| formula | space group | case | theory | remark | result |
|---|---|---|---|---|---|
| CaSe3 | Pc | - | DFT-PBEsol | doubtful: the gap is so narrow that the bands may be crossed or inverted | calculated band gap 0.05 eV |
| Ge6SSe4Te | P3m1 | - | DFT-PBEsol | doubtful: the gap is so narrow that the bands may be inverted | mean electron effective mass 0.14 electron masses |
| AgHS | Aem2 | +1.5% biaxial strain in the (100) plane | PET-OMat-S+D3(BJ) (machine-learned potential) | - | lowest optical phonon at the zone centre (negative if imaginary) 40.34 cm⁻¹ |
| ScPtNiGa | P-6m2 | - | DFT-HSE06 | - | formation energy -0.91 eV per atom |